Q: What does r2SCAN give for intermetallic CrRu<sub>8</sub> (space group I4/mmm, tetragonal)?
A: The density of states within about 0.2 eV of the Fermi energy is 1.142 states/eV per atom.

Task: estimate the WC result for FeTi2Ge2 (space group P4/mbm).
Answer: density of states within about 0.2 eV of the Fermi energy 0.605 states/eV per atom, spin polarization near the Fermi level 1.31 % and maximum local spin moment 1.194 μ_B

Task: estimate the OFR2 result for Cr<sub>2</sub>PdTe<sub>6</sub> (chromium palladium telluride) (space group P-31m, trigonal) (under 4 GPa pressure).
Answer: density of states within about 0.2 eV of the Fermi energy 0.395 states/eV per atom, spin polarization near the Fermi level 33.46 % and maximum local spin moment 2.771 μ_B

Task: estimate the PBEsol result for intermetallic Ni<sub>2</sub>Sn<sub>3</sub> (space group P-3m1, trigonal).
Answer: density of states within about 0.2 eV of the Fermi energy 0.522 states/eV per atom

Q: What does LDA give for beta-WB (space group Cmcm) (+0.8% uniaxial strain along [010])?
A: The density of states within about 0.2 eV of the Fermi energy is 0.414 states/eV per atom and the ⟨v<sub>F</sub>⟩ is 6.456 10⁵ m/s.

Q: What does HSE06 give for Ir3Co (space group I4/mmm) (-2% uniaxial strain along [001])?
A: The density of states within about 0.2 eV of the Fermi energy is 0.521 states/eV per atom, the spin polarization near the Fermi level is -20.92 % and the maximum local spin moment is 2.260 μ_B.

Task: estimate the PBEsol result for Pr<sub>2</sub>O<sub>2</sub>S (space group P-3m1, trigonal) (under biaxial strain of +0.5% in the (11-20) plane).
Answer: density of states within about 0.2 eV of the Fermi energy 2.532 states/eV per atom, spin polarization near the Fermi level 100 %, maximum local spin moment 1.850 μ_B, strain-induced change in total energy 0.541 meV atom⁻¹ and average in-plane stress (σ<sub>xx</sub> + σ<sub>yy</sub>)/2 (tensile > 0) 0.994 GPa

Q: What does LDA give for AgCuZnGeTe<sub>4</sub> (space group I-4, tetragonal)?
A: The density of states within about 0.2 eV of the Fermi energy is 0.120 states/eV per atom.

Q: What does AM05 give for YRh2GaSn (space group P4/nmm)?
A: The density of states within about 0.2 eV of the Fermi energy is 0.706 states/eV per atom.

Task: estimate the LDA result for BaSrCuP<sub>2</sub> (barium strontium copper phosphide) (space group Cmc2<sub>1</sub>, orthorhombic) (remark: doubtful: it relaxed to a cell whose proportions differ from the given one's by over 8%).
Answer: density of states within about 0.2 eV of the Fermi energy 0.601 states/eV per atom

Task: estimate the r2SCAN result for NpP (neptunium phosphide) (space group P6<sub>3</sub>/mmc, hexagonal) (remark: doubtful: it relaxed to a cell whose proportions differ from the given one's by over 8%).
Answer: density of states within about 0.2 eV of the Fermi energy 0.321 states/eV per atom, ⟨v<sub>F</sub>⟩ 1.524 10⁵ m/s, spin polarization near the Fermi level 99.76 %, Voigt–Reuss–Hill shear modulus 23.22 GPa, polycrystalline Young's modulus (Hill) 63.11 GPa and maximum local spin moment 3.659 μ_B
When NpP (NaCl type, Fm-3m) is measured, the ordered moment is 2.3 μB (for Np, larger of two moments in 3+3- structure).

Q: What does r2SCAN give for intermetallic Au<sub>3</sub>Ag<sub>4</sub> (space group Immm, orthorhombic) (+0.75% uniaxial deformation along [100])?
A: The density of states within about 0.2 eV of the Fermi energy is 0.248 states/eV per atom, the strain-induced change in total energy is 0.180 meV atom⁻¹ and the uniaxial normal stress (compression negative) is 0.526 GPa.